First-principles data

With HSE06, we obtain for the MgZrPdAg(110) surface [F-43m, #216] (film thickness 18.6 Å) a calculated energy band gap of 0.00 eV.
Calculations on the neutral point defect v_O (site 4 of 5) in Ca2VMnO7 [Cm, #8] (simulation box of 33 atoms) with r²SCAN yield a total spin magnetic moment of the cell of 8 μB and a largest local spin magnetic moment μ_spin of 2.363 μB.
With PBEsol, we obtain for the neutral point defect V_Sc (next to 2 O, 1 P and 3 S) in Sc6P2S3O [P-1, #2] (36-atom supercell, referenced to the pure elements) a defect formation enthalpy ΔH_f of 1.53 eV.
Calculations on the (010) surface of CsRb2LaF6 [C2/m] (7.0 Å film) with HSE06 yield a calculated energy band gap of 6.83 eV.